Simulation summary

Compound, Symmetry, Method, Mean Sr on-site force constant [N/m], Mean In on-site force constant [N/m]
Sr3In11 intermetallic, "Immm, #71", r2SCAN meta-GGA, 41, 59